First-principles data

At the r²SCAN+rVV10//rev-vdW-DF2 level, Mo(PF₃)₄* dissociation into Mo(PF₃)₃* and PF₃* on Mo(110) (remark: the same calculation in rev-vdW-DF2 missed its lab check; an earlier saddle may be higher) shows an intrinsic activation energy of the surface step, from the adsorbed reactant of 0.36 eV.